Simulation summary

Compound & Symmetry & Case & Theory & Cell volume per atom [Å³ per atom] \\
\hline
Hf₂Se₄TaTe₂ & P3m1 & under uniaxial strain of +1% in the [11̄00] direction & r²SCAN+D3(BJ)-ATM & 26.3 \\